First-principles data

CuIrGeS4 [Imma, orthorhombic], silicon atom occupying a germanium lattice site (Si_{Ge}), substituted fraction x = 1/4; HSE06; calculated widest gap near the Fermi level: 1.602 eV; calculated gap between filled and empty levels: 1.602 eV
Ga5AlAs5Sb [Pm, monoclinic], neutral fluorine in an interstitial position (F_{i}), supercell size: 24 atoms; r2SCAN; calculated widest gap near the Fermi level: 0.595 eV; calculated gap between filled and empty levels: 0.000 eV